Calculated properties

Q: What does WC give for CaCdAl (space group P-62m) (remark: doubtful: it includes the strain energy of another functional's geometry)?
A: The ΔE_f is -0.25 eV atom⁻¹.

Q: What does PBEsol give for MgCdZn2O4 (space group Cm)?
A: The ΔE_f is -1.65 eV atom⁻¹.

Q: What does PBEsol give for Be3Cd2Zn2Te7 (space group R3m)?
A: The ΔE_f is -0.31 eV atom⁻¹.

Task: estimate the PET-OMat-S (machine-learned potential) result for ZrCo3B2 (space group P6/mmm).
Answer: ΔE_f -0.58 eV atom⁻¹

Task: estimate the LDA result for Ni2SSe (space group P3m1).
Answer: ΔE_f -0.29 eV atom⁻¹

Q: What does PBE give for Pd3Bi2S2 (space group R-3m) (remark: doubtful: it includes the strain energy of another functional's geometry)?
A: The ΔE_f is -0.28 eV atom⁻¹.

Task: estimate the MACE-MPA-0 (machine-learned potential) result for SiGe2N4 (space group P21/m).
Answer: ΔE_f -0.46 eV atom⁻¹

Task: estimate the r2SCAN result for Hf2ZrCN2 (space group C2/m) (C2/m order) (remark: doubtful: it includes the strain energy of another functional's geometry).
Answer: ΔE_f -1.77 eV atom⁻¹

Task: estimate the PBEsol result for LaBi2 (space group Cmce).
Answer: ΔE_f -0.75 eV atom⁻¹

Task: estimate the LDA result for ZrTiO4 (space group I-4m2).
Answer: ΔE_f -3.58 eV atom⁻¹
As measured, ZrTiO4 (Pbcn) has a formation enthalpy of -2024.1 kJ/mol (298 K).

Task: estimate the r2SCAN result for NbRuO4 (space group Cmmm) (remark: doubtful: it includes the strain energy of another functional's geometry).
Answer: ΔE_f -2.05 eV atom⁻¹

Q: What does PBEsol give for YSc3P4 (space group R-3m)?
A: The ΔE_f is -1.56 eV atom⁻¹.

Task: estimate the PBE result for DyV6P6 (space group P6/mmm).
Answer: ΔE_f -0.73 eV atom⁻¹

Task: estimate the PBEsol result for V2TaMoC4 (space group C2/m).
Answer: ΔE_f -0.40 eV atom⁻¹

Task: estimate the SevenNet-0 (machine-learned potential) result for Hf2NbC3 (space group P-3m1).
Answer: ΔE_f -0.87 eV atom⁻¹

Task: estimate the r2SCAN result for Ni2VSi (space group Pmm2) (remark: doubtful: it includes the strain energy of another functional's geometry).
Answer: ΔE_f -0.30 eV atom⁻¹